Computed values

tetragonal YCoGa₅ [P4/mmm, tetragonal], (001) biaxial strain, ε = +2.25%
functional: MACE-MPA-0 (machine-learned potential)
E(ε) − E(0): 8.447 meV/atom
average in-plane stress (σxx + σyy)/2 (tensile > 0): 3.291 GPa

orthorhombic niobium pentoxide (Nb₂O₅) [Pmma, orthorhombic], (001) biaxial strain, ε = +2%
functional: TASK
CBM effective mass: 0.60 m0
lab value: unstrained Nb2O5 (phase not stated): electron mass = 3 m_e (density-of-states)

In3B3PSb5 [Pmm2]
functional: PET-MAD-S 1.6 (machine-learned potential)
lowest optical phonon frequency at Γ (imaginary shown as negative): -214.9 cm^-1

orthorhombic Co₄Pd₃Ru [Immm, orthorhombic]
functional: MACE-MPA-0 (machine-learned potential)
lowest optical phonon frequency at Γ (imaginary shown as negative): 91.99 cm^-1

orthorhombic Ba₂ScNbO₆ [Amm2, orthorhombic], (010) biaxial strain, ε = -3%
functional: PBEsol
volume: 13 Å³ per atom

Rh2CoPtAl4 [R-3m], -2% biaxial strain in the (0001) plane
functional: LDA
density of electronic states g(E) within roughly 0.2 eV on either side of the Fermi level: 0.629 states/eV per atom
spin polarization around the Fermi energy: 7.30 %
maximum atom-resolved spin moment: 0.344 μ_B

orthorhombic BaSr₃SeTe₃ [Amm2, orthorhombic]
functional: PBEsol
theoretical min. direct gap: 1.536 eV

C8H6S2 [P21/c]
functional: optB88-vdW
theoretical min. direct gap: 2.697 eV